Task: estimate the r2SCAN+rVV10 result for P63/mmc Zr3Al3C5(0001) on Pm-3n V3Si(111).
Answer: work of separation W_sep 3.83 J/m², closest atomic contact across the interface 2.29 angstrom and ΔΦ (film relative to the substrate) -0.936 eV

Q: What does r2SCAN+rVV10 with HSE06 band edges give for P63/mmc WS2(0001) on Fm-3m RbH(100)?
A: The valence band offset E_v(film) − E_v(substrate) is -0.613 eV and the conduction band offset E_c(film) − E_c(substrate) is -3.01 eV.

Task: estimate the r2SCAN+rVV10 result for P-4m2 HgCdTe2(112) [zincblende (110)] on I-42d CuGaS2(110).
Answer: work of separation W_sep 0.261 J/m², closest atomic contact across the interface 2.47 angstrom and dipole potential step across the interface -0.424 eV

Task: estimate the r2SCAN+rVV10 result for SmRh(100) on top of BaSrTi2O6(110) [perovskite (100)] (remark: this method failed a lab check: work of separation).
Answer: work of separation W_sep 2.23 J/m²

Task: estimate the r2SCAN+rVV10 with HSE06 band edges result for ZnGeAs2(101) with a hexagonal Si3N4(11-20) overlayer.
Answer: valence band offset E_v(film) − E_v(substrate) -2.32 eV and conduction band offset E_c(film) − E_c(substrate) 2.45 eV

Task: estimate the r2SCAN+rVV10 with HSE06 band edges result for CdBr2/HfSe2 bilayer (remark: this method failed a lab check: barrier for holes).
Answer: valence band offset E_v(bottom layer) − E_v(top layer) 2.01 eV

Q: What does r2SCAN+rVV10 give for ZrS2(0001) on top of GeSe(100)?
A: The work of separation W_sep is 0.331 J/m², the closest atomic contact across the interface is 3.23 angstrom and the dipole potential step across the interface is 0.726 eV.

Q: What does r2SCAN+rVV10 with HSE06 band edges give for I-42d ZnSnP2(110) on Amm2 BaTiO3(010)?
A: The valence band offset E_v(film) − E_v(substrate) is 3.20 eV and the conduction band offset E_c(film) − E_c(substrate) is 1.41 eV.